Calculated properties

Q: What does rev-vdW-DF2//r2SCAN+rVV10 give for the etch step (*O)2SiF2 + COF2(g) → (*O)SiF3 + *OCOF (COF2 breaking the Si-O back bond; once the site has reacted with 1 HF) on a-SiO2 (4.1 F/nm²) (1.45 nm² slab cell, reaction at the Si with starting bonds of 1.56 and 1.57 Å to F and 1.60 and 1.60 Å to O, of which the 1.60 Å one is cleaved) (remark: not checked against measurements; one patch of a glass that a learned potential made; one site of one small amorphous model; the surface is metastable, as it has a lower form)?
A: The adsorption energy E_ads before reaction (negative = exothermic) is -0.36 eV, the reaction energy ΔE_r (product relative to isolated reactants) is -0.53 eV and the reaction energy E_rxn of product formation at the best site located, referenced to infinitely separated reactants is -0.65 eV.

Task: estimate the harmonic transition-state theory on rev-vdW-DF2 result for *CH3CH2I → *CH3CHI + *H over Co(0001) (remark: this method missed its lab check on barriers; the path may rise further; only an estimate, as no saddle converged; a reactant or product has no intact minimum; further bonds break past the saddle).
Answer: 200 °C forward rate constant, log10(k/s⁻¹) 11.9, 300 °C forward rate constant, log10(k/s⁻¹) 11.9, 400 °C forward rate constant, log10(k/s⁻¹) 11.9 and log10 of the reactive sticking probability at 300 °C 0.0

Q: What does GGA-PBEsol give for the band of the antisymmetric C-H stretch of CH3 bonded to O (mixed with the symmetric C-H stretch of CH3 bonded to C; 2 modes per cell) at the reacting site after the step Si-H* + Hf(MeCp)2Me(OMe) → Si-Hf(MeCp)2(OMe)* + CH4 on Si(100)-(2×1), with one H on each dimer atom (1.2 nm² cell) (remark: not checked against measurements; the product may have lower forms)?
A: The absolute IR intensity A per cell (E-field perpendicular to the surface) is 9.9 km/mol.

Task: estimate the LAK on r2SCAN geometries result for an O atom (bonded to 3 Ga; 3.28 Å from the defect) at an O vacancy with one H 3.4 Å away (charge +1; as H on metal; the missing O was bonded to 1 In and 3 Ga; the metals nearest to the vacant site are Ga at 1.8 Å, Ga at 2.0 Å, Ga at 2.2 Å, In at 2.7 Å and Ga at 3.3 Å) in amorphous In-Ga oxide (In:Ga = 1:2) (remark: such values missed their lab check; a learned potential made the glass).
Answer: ¹⁷O NMR quadrupolar coupling parameter C_Q 4.97 MHz

Task: estimate the DD-PBE0 result for self-trapped holes (a peroxide at charge +2) in amorphous InGaZnO4 of low density (5.53 g/cm³) (within a few Å of an O site at E_V, original bond distances 1.95 Å (Ga–O) and 1.97/2.04/2.08 Å (Zn–O)) (remark: a learned potential made the glass; not checked against measurements, and a related check on crystals missed; one site in one model).
Answer: (+2/0) CTL below the CBM 1.78 eV and (+2/0) CTL above the VBM 1.71 eV

Q: What does detailed balance with unit sticking on r2SCAN+rVV10//rev-vdW-DF2 give for NO/Ni2Al3(10-11) (Al-terminated) (remark: the same calculation in rev-vdW-DF2 missed its lab check on binding energies)?
A: The log10(k_d/s⁻¹) for desorption at 200 °C is -29.0, the log10(k_d/s⁻¹) for desorption at 300 °C is -20.9 and the log10(k_d/s⁻¹) for desorption at 400 °C is -15.3.

Q: What does r2SCAN ΔSCF on r2SCAN+rVV10 geometries give for a C atom (bonded to H and 2 C; one of 5 alike) of intact adsorbed SiPh(OMe)3 on hydroxylated monoclinic HfO2(-111), with 2.3 terminal OH and 2.3 bridging OH per nm² (coverage 0.76 per nm²) (remark: not checked against measurements)?
A: The core-level C 1s binding-energy shift (relative to C bonded to H and 2 C in gaseous SiPh(OMe)3, a mean over 5 such atoms) is -0.76 eV, the initial-state part of the C 1s shift (relative to C bonded to H and 2 C in gaseous SiPh(OMe)3, a mean over 5 such atoms) is 0.10 eV and the final-state (screening) part of the C 1s shift (relative to C bonded to H and 2 C in gaseous SiPh(OMe)3, a mean over 5 such atoms) is -0.86 eV.

Q: What does rev-vdW-DF2 give for the reaction Co(iPr-amd)2* + H* → Co(iPr-amd)* + HiPr-amd* on Co/Si-terminated CoSi2(110) (HiPr-amd: N,N'-diisopropylacetamidine, iPr-amd: N,N'-diisopropylacetamidinate) (remark: this method puts whole depositions too far uphill)?
A: The reaction energy for separately adsorbed reactants and products is -3.00 eV.

Q: What does r²SCAN give for a H interstitial defect next to Ti on the Ga site in beta-Ga2O3 (No. 12) (Ga sublattice position coordinated by 6 O atoms, mean separation 2.00 Å, total spin magnetization 0 μB (charge state +2), 1 μB (charge state +1), metastable state of the +1 defect) (remark: the pair isn't bound at some charges; the host also self-traps holes; such barriers missed their lab check, and real ones can be far lower)?
A: The classical h⁺ capture barrier (CCD curve crossing, q_initial = +1) is 0.81 eV.

Q: What does DD-PBE0 + transition-state theory with r2SCAN prefactors give for an O vacancy in amorphous In-Ga-Sn oxide (In:Ga:Sn = 1:1:1) (mean over sites) (remark: a learned potential made the glass; not checked against measurements; only 6 of 12 sites gave a value; in r2SCAN it would probably ionise first at most sites; a larger cell would probably lower r2SCAN's barrier at most sites)?
A: The log10 of the vacancy hop rate (s⁻¹), lowest-barrier hop, charge state 0, 100 °C is -7.2, the log10 of the vacancy hop rate (s⁻¹), lowest-barrier hop, charge state 0, 250 °C is -1.0 and the log10 of the vacancy hop rate (s⁻¹), lowest-barrier hop, charge state 0, 400 °C is 2.4.

Q: What does ωB97X-D3(BJ) give for the vapor-phase ligand metathesis of SiHCl(CH3)2 with Al(CH3)3 giving SiH(CH3)3 and Al(CH3)2Cl?
A: The R_Si–Cl (reacting bond in reactant 1) is 2.07 Å, the Mayer bond order of the reacting Si-Cl bond in the first reactant is 1.10, the net charge on the Si atom in reactant 1 by Hirshfeld partitioning is 0.37 e, the length of the reacting Al–C bond in the second reactant is 1.96 Å, the Al–C Mayer bond order in the second reactant (reacting bond) is 1.05 and the Hirshfeld partial charge on the Al atom of the second reactant is 0.59 e.

Q: What does r2SCAN+rVV10 give for a single Co adatom on monolayer WS2 under 1.5% of biaxial tension (remark: this method missed its lab check on metal adatoms)?
A: The E_ads (vs. isolated atom, negative = bound) is -2.200 eV.